Formula  Symmetry  System  Method  Remark  Result
β-silicon nitride  -  zinc substitutional on silicon (Zn_Si), spin-polarized, total moment 1 μB at charge state +1 and 2 μB at charge state 0  DD-r2SCAN  the spin is unsure  mass-weighted lattice relaxation ΔQ between the +1 and 0 charge states 3.95 amu^½ Å; largest atom displacement on changing charge state, +1/0 0.72 Å
monoclinic HfO2  P21/c  Pb on Hf's site, net spin 0 μB at charge 0 and 1 μB at charge -1  hybrid DFT (HSE06)  one charge is never the lowest (negative U)  mass-weighted lattice relaxation ΔQ between the 0 and -1 charge states 1.76 amu^½ Å; largest atom displacement on changing charge state, 0/-1 0.15 Å